Relaxed structures from a DFT study of interstitial Na at the 30° Shockley partial in Ge (Fd-3m)

They can include metastable forms and reference structures, such as a clean host or a free molecule. Learned potentials proposed many of the starting structures, and made any amorphous part.

The defect in the dipole's cell (Ge576Na, net moment 0.8 μB), relaxed in r2SCAN:
577
Lattice="21.4749 -19.7064 0.976 20.3655 19.7064 -0.8394 0 0 16.0607" pbc="T T T"
Ge 12.515 9.42 -0.335
Ge 28.77 10.254 -0.281
Ge 17.223 6.144 -0.161
Ge 26.49 6.966 -0.196
Ge 26.47 9.415 -0.2
Ge 14.854 10.232 -0.209
Ge 14.886 12.703 -0.184
Ge 21.937 2.861 -0.057
Ge 17.276 3.686 -0.093
Ge 24.239 3.688 -0.087
Ge 24.185 6.142 -0.14
Ge 19.544 6.959 -0.134
Ge 19.526 9.417 -0.145
Ge 21.845 10.235 -0.143
Ge 21.854 12.693 -0.111
Ge 17.224 13.515 -0.117
Ge 24.169 13.514 -0.141
Ge 24.207 15.971 -0.071
Ge 17.29 15.976 -0.032
Ge 19.627 16.81 -0.012
Ge 19.741 -0.417 0.083
Ge 15.196 0.405 0.074
Ge 22.038 0.406 0.056
Ge 12.932 -0.43 0.158
Ge 12.968 -2.9 0.289
Ge 26.876 -2.868 0.26
Ge 29.323 -6.95 0.42
Ge 10.746 -6.301 0.461
Ge 31.667 -6.111 0.524
Ge 10.739 -3.895 0.461
Ge 31.667 -3.614 0.464
Ge 8.41 -7.021 0.585
Ge 6.142 -2.895 0.705
Ge 34.075 -2.86 0.92
Ge 6.202 -0.41 0.88
Ge 3.946 0.428 0.979
Ge 41.296 -0.424 1.115
Ge 39.012 0.423 1.178
Ge 4.231 2.886 1.2
Ge 6.599 3.687 1.278
Ge 6.646 6.154 1.367
Ge 34.381 -0.392 1.453
Ge 34.565 3.774 1.499
Ge 34.586 6.213 1.543
Ge 8.995 6.939 1.58
Ge 11.346 10.265 1.644
Ge 32.265 2.997 1.719
Ge 13.71 6.135 1.75
Ge 29.956 7.011 1.669
Ge 29.943 9.451 1.694
Ge 9.598 -0.653 1.796
Ge 11.433 2.809 1.755
Ge 13.752 3.669 1.836
Ge 27.704 3.705 1.847
Ge 27.664 6.158 1.797
Ge 16.039 6.958 1.831
Ge 16.03 9.421 1.812
Ge 25.312 10.229 1.818
Ge 25.314 12.679 1.846
Ge 18.455 2.862 1.938
Ge 25.412 2.869 1.918
Ge 20.766 3.682 1.94
Ge 20.71 6.138 1.883
Ge 23.022 6.957 1.87
Ge 23.001 9.411 1.86
Ge 18.359 10.236 1.86
Ge 18.378 12.697 1.894
Ge 20.704 13.518 1.908
Ge 30.103 -0.387 2.006
Ge 25.543 0.413 2.009
Ge 20.758 15.977 1.987
Ge 23.079 16.808 1.962
Ge 16.283 -0.42 2.134
Ge 23.245 -0.419 2.052
Ge 11.747 0.383 2.139
Ge 18.582 0.408 2.089
Ge 18.765 -16.811 2.195
Ge 21.089 -15.984 2.172
Ge 21.138 -13.525 2.247
Ge 21.062 -3.691 2.204
Ge 16.418 -2.875 2.224
Ge 23.373 -2.872 2.206
Ge 16.528 -12.684 2.308
Ge 23.464 -12.708 2.262
Ge 16.524 -10.234 2.333
Ge 23.479 -10.247 2.292
Ge 18.836 -9.418 2.291
Ge 25.808 -9.433 2.34
Ge 18.81 -6.964 2.278
Ge 25.796 -6.969 2.317
Ge 14.171 -6.164 2.348
Ge 21.123 -6.146 2.265
Ge 14.126 -3.711 2.293
Ge 28.08 -3.682 2.308
Ge 28.125 -6.147 2.401
Ge 9.581 -3.009 2.435
Ge 30.4 -2.821 2.397
Ge 32.278 0.647 2.413
Ge 30.492 -10.281 2.509
Ge 11.895 -9.458 2.457
Ge 11.88 -7.02 2.481
Ge 32.846 -6.954 2.578
Ge 7.255 -6.217 2.612
Ge 7.277 -3.778 2.658
Ge 35.198 -6.176 2.794
Ge 7.575 0.375 2.803
Ge 35.263 -3.712 2.912
Ge 37.625 -2.897 2.966
Ge 2.832 -0.426 2.98
Ge 0.548 0.418 3.043
Ge 37.928 -0.442 3.193
Ge 7.798 2.824 3.267
Ge 35.694 0.432 3.366
Ge 35.706 2.916 3.462
Ge 10.174 6.078 3.624
Ge 33.429 7.016 3.569
Ge 10.169 3.582 3.689
Ge 31.096 3.888 3.688
Ge 31.092 6.295 3.688
Ge 12.509 6.936 3.729
Ge 12.516 9.42 3.682
Ge 28.787 10.238 3.732
Ge 26.501 6.971 3.815
Ge 26.477 9.421 3.813
Ge 14.853 10.236 3.809
Ge 14.88 12.707 3.842
Ge 14.947 2.854 3.887
Ge 28.865 2.901 3.852
Ge 17.268 3.679 3.925
Ge 24.247 3.686 3.925
Ge 17.216 6.139 3.856
Ge 24.196 6.141 3.873
Ge 19.538 6.957 3.882
Ge 19.525 9.416 3.869
Ge 21.844 10.236 3.871
Ge 21.861 12.695 3.902
Ge 17.219 13.516 3.907
Ge 24.179 13.516 3.871
Ge 24.227 15.974 3.939
Ge 28.901 0.433 3.979
Ge 21.946 2.863 3.955
Ge 17.279 15.977 3.999
Ge 19.615 16.808 4.013
Ge 19.789 -0.414 4.084
Ge 26.638 -0.416 4.062
Ge 15.07 0.401 4.122
Ge 22.087 0.409 4.057
Ge 22.219 -16.817 4.172
Ge 17.646 -15.97 4.231
Ge 24.559 -15.988 4.193
Ge 17.59 -3.695 4.231
Ge 24.554 -3.696 4.236
Ge 19.891 -2.869 4.2
Ge 12.763 -0.456 4.236
Ge 17.675 -13.514 4.296
Ge 24.618 -13.527 4.273
Ge 19.99 -12.697 4.266
Ge 26.958 -12.716 4.34
Ge 19.993 -10.24 4.295
Ge 22.313 -9.425 4.297
Ge 15.344 -6.97 4.342
Ge 22.29 -6.967 4.281
Ge 24.612 -6.154 4.308
Ge 17.649 -6.148 4.287
Ge 12.969 -2.903 4.311
Ge 26.869 -2.864 4.274
Ge 13.067 -10.26 4.432
Ge 26.984 -10.246 4.362
Ge 15.366 -9.419 4.35
Ge 29.333 -6.951 4.435
Ge 29.323 -9.434 4.487
Ge 10.698 -6.172 4.485
Ge 31.672 -6.098 4.541
Ge 10.681 -3.709 4.493
Ge 31.69 -3.604 4.469
Ge 8.406 -7.021 4.601
Ge 6.186 -2.925 4.71
Ge 6.399 -0.459 4.825
Ge 34.077 -2.862 4.902
Ge 4.097 0.408 4.944
Ge 32.315 0.64 4.968
Ge 41.244 -0.428 5.183
Ge 4.253 2.877 5.204
Ge 34.451 -0.43 5.293
Ge 38.963 0.418 5.264
Ge 6.614 3.678 5.274
Ge 6.655 6.148 5.371
Ge 34.585 3.79 5.489
Ge 32.29 3.002 5.599
Ge 34.592 6.225 5.553
Ge 9.001 6.937 5.59
Ge 29.95 7.021 5.734
Ge 29.941 9.457 5.736
Ge 11.345 10.268 5.66
Ge 11.402 2.791 5.785
Ge 13.7 6.122 5.769
Ge 27.657 6.164 5.819
Ge 16.032 6.949 5.848
Ge 16.029 9.414 5.827
Ge 25.31 10.227 5.832
Ge 30.251 -0.375 5.904
Ge 18.46 2.863 5.949
Ge 25.407 2.87 5.941
Ge 13.734 3.651 5.857
Ge 27.696 3.711 5.857
Ge 20.712 6.138 5.894
Ge 23.024 6.957 5.879
Ge 23 9.41 5.873
Ge 18.359 10.23 5.875
Ge 18.384 12.691 5.906
Ge 25.308 12.675 5.866
Ge 20.709 13.516 5.92
Ge 20.769 3.683 5.951
Ge 20.767 15.974 5.996
Ge 23.091 16.809 5.97
Ge 16.319 -0.421 6.098
Ge 23.219 -0.418 6.097
Ge 18.608 0.41 6.069
Ge 25.509 0.414 6.066
Ge 18.759 -16.814 6.223
Ge 21.082 -15.982 6.196
Ge 21.06 -3.691 6.221
Ge 16.422 -2.876 6.23
Ge 23.369 -2.872 6.222
Ge 21.134 -13.523 6.267
Ge 16.533 -12.678 6.318
Ge 23.46 -12.702 6.281
Ge 16.526 -10.23 6.347
Ge 23.48 -10.241 6.308
Ge 18.837 -9.416 6.308
Ge 18.809 -6.962 6.297
Ge 25.803 -6.961 6.331
Ge 21.121 -6.146 6.283
Ge 14.132 -3.714 6.314
Ge 28.097 -3.664 6.316
Ge 11.573 0.358 6.262
Ge 11.895 -9.461 6.444
Ge 25.81 -9.427 6.357
Ge 11.885 -7.025 6.443
Ge 14.177 -6.166 6.356
Ge 28.135 -6.135 6.41
Ge 30.43 -2.806 6.391
Ge 30.493 -10.283 6.523
Ge 32.839 -6.952 6.594
Ge 7.247 -6.223 6.633
Ge 9.548 -2.998 6.585
Ge 7.254 -3.786 6.706
Ge 35.184 -6.163 6.817
Ge 35.233 -3.693 6.923
Ge 2.904 -0.424 6.941
Ge 7.389 0.413 6.928
Ge 37.592 -2.888 6.989
Ge 0.62 0.418 7.019
Ge 37.753 -0.419 7.249
Ge 9.527 -0.646 7.26
Ge 7.762 2.846 7.301
Ge 35.455 0.454 7.379
Ge 35.659 2.921 7.479
Ge 10.165 6.082 7.643
Ge 33.43 7.02 7.583
Ge 10.151 3.589 7.711
Ge 31.147 3.713 7.684
Ge 31.136 6.174 7.694
Ge 12.503 6.937 7.746
Ge 12.515 9.42 7.695
Ge 28.769 10.256 7.748
Ge 26.487 6.97 7.83
Ge 26.469 9.418 7.828
Ge 14.854 10.233 7.822
Ge 14.883 12.703 7.848
Ge 29.054 0.454 7.916
Ge 14.963 2.853 7.899
Ge 28.861 2.901 7.857
Ge 17.277 3.686 7.937
Ge 24.237 3.689 7.94
Ge 17.223 6.144 7.87
Ge 24.184 6.143 7.889
Ge 19.544 6.958 7.897
Ge 19.527 9.416 7.885
Ge 21.846 10.234 7.887
Ge 21.855 12.692 7.92
Ge 17.223 13.516 7.914
Ge 24.17 13.514 7.89
Ge 26.751 -0.412 8.044
Ge 21.936 2.861 7.971
Ge 17.286 15.977 7.999
Ge 24.208 15.97 7.96
Ge 19.625 16.809 8.019
Ge 19.737 -0.417 8.11
Ge 15.197 0.405 8.104
Ge 22.033 0.406 8.08
Ge 22.236 -16.816 8.181
Ge 17.617 -15.979 8.25
Ge 24.573 -15.989 8.198
Ge 17.581 -3.692 8.248
Ge 24.559 -3.689 8.247
Ge 19.882 -2.871 8.216
Ge 12.933 -0.43 8.188
Ge 17.662 -13.52 8.313
Ge 24.625 -13.528 8.281
Ge 19.98 -12.701 8.283
Ge 26.965 -12.724 8.349
Ge 19.992 -10.243 8.31
Ge 22.313 -9.425 8.313
Ge 22.295 -6.966 8.295
Ge 17.637 -6.148 8.304
Ge 24.618 -6.149 8.321
Ge 12.968 -2.9 8.319
Ge 26.881 -2.864 8.282
Ge 26.985 -10.252 8.375
Ge 13.049 -10.24 8.449
Ge 15.36 -9.425 8.367
Ge 15.332 -6.975 8.361
Ge 29.327 -6.95 8.45
Ge 29.322 -9.435 8.501
Ge 10.746 -6.301 8.491
Ge 10.74 -3.895 8.491
Ge 31.668 -3.596 8.487
Ge 8.41 -7.02 8.615
Ge 31.662 -6.093 8.558
Ge 6.144 -2.896 8.736
Ge 34.039 -2.842 8.926
Ge 6.204 -0.411 8.912
Ge 3.949 0.428 9.012
Ge 41.296 -0.426 9.15
Ge 39.011 0.419 9.213
Ge 4.232 2.886 9.231
Ge 6.6 3.687 9.309
Ge 34.271 -0.394 9.388
Ge 6.646 6.153 9.397
Ge 34.563 3.776 9.527
Ge 34.584 6.214 9.571
Ge 8.995 6.939 9.61
Ge 32.256 3.014 9.738
Ge 29.953 7.017 9.698
Ge 29.942 9.455 9.725
Ge 11.345 10.266 9.673
Ge 9.599 -0.653 9.827
Ge 11.434 2.809 9.785
Ge 13.711 6.134 9.779
Ge 27.659 6.168 9.824
Ge 16.03 9.421 9.842
Ge 25.313 10.229 9.848
Ge 25.407 2.87 9.946
Ge 13.753 3.669 9.866
Ge 27.695 3.717 9.867
Ge 20.711 6.137 9.913
Ge 16.039 6.957 9.862
Ge 23.023 6.957 9.9
Ge 23.002 9.411 9.89
Ge 18.359 10.236 9.89
Ge 18.378 12.697 9.923
Ge 25.314 12.678 9.877
Ge 20.704 13.517 9.938
Ge 30.084 -0.401 9.997
Ge 25.527 0.414 10.024
Ge 18.455 2.862 9.968
Ge 20.766 3.681 9.97
Ge 20.757 15.976 10.016
Ge 23.079 16.807 9.993
Ge 23.233 -0.418 10.076
Ge 18.583 0.408 10.119
Ge 18.765 -16.815 10.226
Ge 21.087 -15.985 10.203
Ge 21.06 -3.691 10.232
Ge 23.37 -2.872 10.232
Ge 16.284 -0.42 10.165
Ge 11.748 0.383 10.169
Ge 21.137 -13.526 10.278
Ge 16.525 -12.683 10.338
Ge 23.463 -12.709 10.293
Ge 23.478 -10.247 10.322
Ge 18.835 -9.418 10.321
Ge 18.809 -6.964 10.308
Ge 25.794 -6.97 10.347
Ge 21.122 -6.147 10.294
Ge 14.126 -3.71 10.324
Ge 28.075 -3.683 10.333
Ge 16.418 -2.875 10.255
Ge 32.23 0.647 10.33
Ge 16.524 -10.234 10.362
Ge 25.807 -9.434 10.37
Ge 14.171 -6.163 10.378
Ge 28.123 -6.148 10.428
Ge 30.394 -2.823 10.415
Ge 30.491 -10.282 10.538
Ge 11.894 -9.456 10.488
Ge 11.88 -7.018 10.512
Ge 9.582 -3.009 10.466
Ge 32.843 -6.955 10.601
Ge 7.255 -6.218 10.643
Ge 7.278 -3.779 10.689
Ge 35.191 -6.168 10.821
Ge 7.577 0.375 10.835
Ge 35.243 -3.701 10.912
Ge 37.611 -2.897 10.992
Ge 2.832 -0.427 11.012
Ge 0.549 0.417 11.074
Ge 37.892 -0.439 11.214
Ge 35.636 0.412 11.31
Ge 7.799 2.824 11.298
Ge 35.697 2.895 11.483
Ge 33.428 7.016 11.598
Ge 10.17 3.583 11.719
Ge 31.093 3.894 11.713
Ge 10.174 6.079 11.654
Ge 31.09 6.3 11.717
Ge 12.516 9.42 11.71
Ge 12.509 6.936 11.759
Ge 26.501 6.972 11.846
Ge 26.476 9.422 11.844
Ge 14.852 10.238 11.838
Ge 28.787 10.238 11.765
Ge 28.844 0.456 11.923
Ge 14.947 2.854 11.918
Ge 28.855 2.921 11.872
Ge 17.216 6.139 11.886
Ge 24.196 6.142 11.904
Ge 19.538 6.956 11.913
Ge 19.525 9.415 11.899
Ge 21.845 10.235 11.902
Ge 14.878 12.71 11.866
Ge 21.861 12.694 11.932
Ge 17.217 13.517 11.935
Ge 24.179 13.515 11.902
Ge 21.945 2.863 11.986
Ge 17.269 3.678 11.955
Ge 24.246 3.686 11.955
Ge 17.275 15.978 12.021
Ge 24.228 15.974 11.969
Ge 19.611 16.808 12.04
Ge 19.789 -0.414 12.116
Ge 26.602 -0.419 12.083
Ge 22.086 0.409 12.089
Ge 22.219 -16.818 12.202
Ge 24.558 -15.988 12.224
Ge 19.891 -2.869 12.23
Ge 15.071 0.401 12.154
Ge 17.635 -15.977 12.258
Ge 17.67 -13.52 12.325
Ge 24.617 -13.527 12.303
Ge 19.985 -12.701 12.295
Ge 19.991 -10.243 12.325
Ge 22.31 -9.427 12.327
Ge 22.287 -6.969 12.311
Ge 24.609 -6.156 12.337
Ge 17.649 -6.148 12.317
Ge 17.59 -3.695 12.261
Ge 24.545 -3.698 12.263
Ge 12.97 -2.903 12.342
Ge 26.857 -2.865 12.294
Ge 12.764 -0.456 12.267
Ge 26.957 -12.717 12.37
Ge 26.982 -10.248 12.392
Ge 15.366 -9.42 12.38
Ge 15.343 -6.97 12.373
Ge 13.067 -10.26 12.463
Ge 29.322 -9.436 12.516
Ge 29.331 -6.953 12.461
Ge 10.699 -6.172 12.517
Ge 10.682 -3.709 12.524
Ge 31.686 -3.607 12.485
Ge 8.407 -7.022 12.633
Ge 31.67 -6.101 12.566
Ge 6.186 -2.925 12.741
Ge 34.075 -2.864 12.923
Ge 6.4 -0.459 12.856
Ge 32.271 0.643 12.883
Ge 4.098 0.408 12.974
Ge 41.231 -0.427 13.207
Ge 4.253 2.877 13.234
Ge 34.433 -0.418 13.285
Ge 38.946 0.418 13.279
Ge 6.613 3.678 13.304
Ge 6.655 6.148 13.401
Ge 34.579 3.775 13.511
Ge 32.281 2.986 13.619
Ge 34.588 6.214 13.58
Ge 9.001 6.937 13.62
Ge 11.345 10.266 13.689
Ge 30.145 -0.372 13.835
Ge 11.402 2.792 13.816
Ge 13.699 6.123 13.8
Ge 29.952 7.017 13.768
Ge 29.943 9.454 13.769
Ge 13.734 3.651 13.887
Ge 27.694 3.712 13.889
Ge 20.713 6.138 13.925
Ge 27.657 6.164 13.851
Ge 16.031 6.949 13.878
Ge 23.025 6.956 13.911
Ge 16.028 9.415 13.855
Ge 23 9.41 13.904
Ge 18.358 10.231 13.904
Ge 25.311 10.226 13.864
Ge 18.383 12.692 13.935
Ge 25.308 12.674 13.898
Ge 20.708 13.516 13.949
Ge 18.46 2.863 13.98
Ge 25.405 2.871 13.973
Ge 20.77 3.682 13.983
Ge 20.766 15.975 14.024
Ge 23.089 16.809 13.998
Ge 16.321 -0.421 14.13
Ge 23.218 -0.419 14.131
Ge 18.61 0.409 14.101
Ge 25.507 0.416 14.102
Ge 18.754 -16.815 14.249
Ge 21.079 -15.984 14.225
Ge 21.132 -13.525 14.296
Ge 16.529 -12.683 14.347
Ge 23.458 -12.704 14.311
Ge 23.477 -10.243 14.338
Ge 18.835 -9.418 14.338
Ge 18.808 -6.964 14.328
Ge 21.12 -6.148 14.313
Ge 14.133 -3.714 14.345
Ge 21.058 -3.692 14.251
Ge 28.065 -3.676 14.343
Ge 16.423 -2.877 14.261
Ge 23.367 -2.873 14.253
Ge 11.573 0.358 14.292
Ge 16.524 -10.233 14.377
Ge 25.808 -9.431 14.387
Ge 25.797 -6.966 14.361
Ge 14.177 -6.167 14.386
Ge 28.13 -6.145 14.437
Ge 30.392 -2.82 14.39
Ge 11.895 -9.462 14.475
Ge 11.885 -7.026 14.474
Ge 30.492 -10.283 14.553
Ge 32.842 -6.955 14.615
Ge 9.548 -2.998 14.615
Ge 7.247 -6.223 14.665
Ge 7.254 -3.787 14.737
Ge 35.186 -6.165 14.845
Ge 35.239 -3.694 14.947
Ge 37.596 -2.892 15.017
Ge 2.9 -0.424 14.968
Ge 0.614 0.418 15.043
Ge 7.389 0.413 14.958
Ge 9.527 -0.646 15.29
Ge 37.755 -0.424 15.271
Ge 7.762 2.846 15.331
Ge 35.458 0.455 15.407
Ge 35.658 2.923 15.508
Ge 33.433 7.014 15.613
Na 32.272 -0.594 15.666
Ge 10.15 3.59 15.742
Ge 31.154 3.696 15.719
Ge 10.165 6.083 15.674
Ge 31.141 6.163 15.726
Ge 12.503 6.937 15.776
Ge 29.052 0.45 15.949
Ge 14.962 2.853 15.929
Ge 28.862 2.899 15.888
Ge 26.749 -0.418 16.082
Ge 22.234 -16.817 16.209
Ge 24.572 -15.99 16.227
Ge 19.883 -2.871 16.248
Ge 17.617 -15.978 16.278
Ge 17.66 -13.52 16.343
Ge 24.624 -13.528 16.311
Ge 19.98 -12.702 16.313
Ge 19.992 -10.244 16.341
Ge 22.312 -9.426 16.343
Ge 22.294 -6.967 16.326
Ge 17.637 -6.148 16.334
Ge 17.582 -3.693 16.279
Ge 24.555 -3.692 16.28
Ge 26.965 -12.724 16.379
Ge 26.985 -10.252 16.405
Ge 15.36 -9.427 16.397
Ge 15.332 -6.977 16.391
Ge 24.617 -6.151 16.353
Ge 13.05 -10.245 16.479
Ge 29.323 -9.436 16.531
